Calculated properties

At the PBE level, the (110) surface of TaNbWC3 [I4mm] (6.6 Å film) (remark: doubtful: it includes the strain energy of another functional's geometry) shows a surface formation energy of 1.35 J/m2.

According to PBE, a (100) film of HfO2 (about 8 Å thick) has a VBM depth below vacuum of 7.14 eV.